* VFe5CoPd in P4/mmm: r²SCAN atomic volume 12.4 Å³ per atom
* Zn$_6$In$_5$GaAs$_6$Te$_6$ in P1: r2SCAN+rVV10 atomic volume 27.6 Å³ per atom
* Na$_3$AgSn$_2$S$_6$ in C2/m: r2SCAN+rVV10 atomic volume 20.5 Å³ per atom
* CsMgH3 in Pmmn: r2SCAN+rVV10 atomic volume 16.9 Å³ per atom